HSE06 gives a (100) film of FeCo2Pt (about 7 Å thick) a work function of 4.36 eV. vdW-DF-cx gives the (010) surface plane of Ag4La5 (C2/m) (8.0-Å-thick slab) a work function of 2.25 eV. HISS predicts that the (110) surface plane of ZrHf4C2N3 (I4mm) (9.1-Å-thick slab) has a work function of 2.34 eV. PBEsol predicts that the (100) surface plane of CdAs2 (cadmium diarsenide) (P41212) (8.4-Å-thick slab) has a work function of 4.46 eV. r2SCAN+SOC gives the (010) surface plane of Sn2ZnSr (P21/m) (11.3-Å-thick slab) a work function of 3.92 eV. MGGAC gives the (001) surface of PdBiSe (P213) (9.6 Å film) a work function of 4.68 eV. optB86b-vdW predicts that the (10-11) surface plane of Mo5Ta2 (R-3m) (11.4-Å-thick slab) has a work function of 4.09 eV. r²SCAN gives the (100) surface plane of Au5Hf (C2/m) (4.4-Å-thick slab) a work function of 4.77 eV. LDA gives the (001) surface plane of Rh2Ta (I41/amd) (12.0-Å-thick slab) a work function of 5.04 eV. PBEsol gives the (100) surface of SrPdRuGe2 (I-4m2) (6.3 Å film) a work function of 3.92 eV. LDA predicts that the (110) surface of Zr2PdAl (P4/mmm) (10.6 Å film) has a work function of 3.68 eV. PBEsol predicts that the (11-20) surface of Ti4AlC2S (P-6m2) (6.2 Å film) has a work function of 3.59 eV.